Simulation summary

crystal & case & theory & remark & result \\
\hline
interstitial N2 molecule in 2:3:1 amorphous In-Ga-Zn oxide (ratio In:Ga:Zn) & at a site beside a void where it rests at charge 0 as an N2 molecule, with N bonded to no metal, and N bonded to no metal, Fermi level at the conduction band minimum, against N2 gas & HSE06 & a learned potential made the glass; not checked against measurements; without dispersion; one site in one model & formation energy (charge 0) 1.69 eV \\
BBB* on Ru(0001) & - & optB88-vdW//rev-vdW-DF2 & the same calculation in rev-vdW-DF2 missed its lab check & formation energy (against BH3(g) and H2(g)) -3.54 eV \\
Ta(CH3OH)(NH) adsorbed on the N-terminated (10-11) surface of ε-TaN & - & RPBE//rev-vdW-DF2 & the same calculation in rev-vdW-DF2 missed its lab check & formation energy (against Ta(s), CH4(g), H2O(g), NH3(g) and H2(g)) 0.49 eV \\
SiH3SiH2 adsorbed on Cl-precovered Mo(110) with 5.3 Cl atoms per nm² & 1.12 nm² cell & RPBE//rev-vdW-DF2 & the same calculation in rev-vdW-DF2 missed its lab check on clean surfaces; the layer rearranges into a higher form than its reference, and a lower one may exist; an adsorbate has partly split; an adsorbed state may be short-lived & formation energy (against SiH4(g) and H2(g)) -0.54 eV; change in adsorption energy from the clean surface (positive if weaker) 1.06 eV \\